{"formula": "MgAgBi intermetallic", "sg": "P4/nmm, #129", "case": "(001) slab, film 6.9 angstroms in thickness", "xc": "HSE06", "density of states N(E) averaged over approximately EF ± 0.2 eV [states/eV per atom]": 0.142}
{"formula": "LaIr intermetallic", "sg": "P63/mmc, #194", "xc": "TM", "density of states N(E) averaged over approximately EF ± 0.2 eV [states/eV per atom]": 0.383, "avg. Fermi velocity vF [10⁵ m/s]": 4.602}
{"formula": "CdBiSb", "sg": "P3m1", "xc": "HSE06", "density of states N(E) averaged over approximately EF ± 0.2 eV [states/eV per atom]": 0.404}
{"formula": "La2PTe(11-20) surface", "sg": "R3m, #160", "case": "film 4.2 angstroms in thickness", "xc": "PBEsol", "density of states N(E) averaged over approximately EF ± 0.2 eV [states/eV per atom]": 0.748}
{"formula": "Y5SbBi4(110) surface", "sg": "I4/m, #87", "case": "film 13.9 angstroms in thickness", "xc": "WC", "density of states N(E) averaged over approximately EF ± 0.2 eV [states/eV per atom]": 0.140}
{"formula": "CoPd2Ni", "sg": "R3m", "case": "(11-20) surface, 4.0 Å film", "xc": "r²SCAN", "density of states N(E) averaged over approximately EF ± 0.2 eV [states/eV per atom]": 0.712, "spin polarization near EF [%]": -52.85, "max. atomic spin moment ms [Bohr magnetons]": 2.214}
{"formula": "Mo2RhNi intermetallic", "sg": "Pmmm, #47", "xc": "r²SCAN+rVV10", "density of states N(E) averaged over approximately EF ± 0.2 eV [states/eV per atom]": 0.727, "avg. Fermi velocity vF [10⁵ m/s]": 3.649}
{"formula": "niobium palladium arsenide Nb5Pd4As4", "case": "(110) slab, ~7 Å thick", "xc": "optB88-vdW", "density of states N(E) averaged over approximately EF ± 0.2 eV [states/eV per atom]": 0.464}
{"formula": "TiNb7 intermetallic", "sg": "I4/mmm, #139", "xc": "PBEsol", "density of states N(E) averaged over approximately EF ± 0.2 eV [states/eV per atom]": 1.629, "G_VRH [GPa]": 26.57, "aggregate Young's modulus Y (VRH) [GPa]": 75.82, "C11 [GPa]": 210.0, "C12 [GPa]": 173.4, "C13 [GPa]": 135.2}
{"formula": "tantalum tungsten nitride TaWN", "sg": "P4/nmm, #129", "case": "(100) slab, film 7.7 angstroms in thickness", "xc": "PBEsol", "remark": "doubtful", "density of states N(E) averaged over approximately EF ± 0.2 eV [states/eV per atom]": 0.609}
{"formula": "Zr3IrRh2Zn3", "sg": "P-62m", "case": "(10-10) surface, 12.6 Å film", "xc": "HSE06", "density of states N(E) averaged over approximately EF ± 0.2 eV [states/eV per atom]": 0.605}
{"formula": "Sr4Mg5La", "sg": "P4/mmm", "case": "(110) surface, 11.5 Å film", "xc": "PBEsol", "density of states N(E) averaged over approximately EF ± 0.2 eV [states/eV per atom]": 1.115}
{"formula": "MgLaSn intermetallic", "sg": "P4/nmm, #129", "xc": "LDA", "density of states N(E) averaged over approximately EF ± 0.2 eV [states/eV per atom]": 0.966}
{"formula": "AuCd-type PtMo(110) surface", "case": "film 5.8 angstroms in thickness", "xc": "r²SCAN", "density of states N(E) averaged over approximately EF ± 0.2 eV [states/eV per atom]": 1.115}
{"formula": "LaYBiTe", "sg": "R3m", "xc": "LDA", "density of states N(E) averaged over approximately EF ± 0.2 eV [states/eV per atom]": 0.429, "avg. Fermi velocity vF [10⁵ m/s]": 6.424}
{"formula": "SrMgAgSn2 intermetallic", "sg": "I-4m2, #119", "case": "(100) slab, film 11.5 angstroms in thickness", "xc": "PBEsol", "density of states N(E) averaged over approximately EF ± 0.2 eV [states/eV per atom]": 0.323}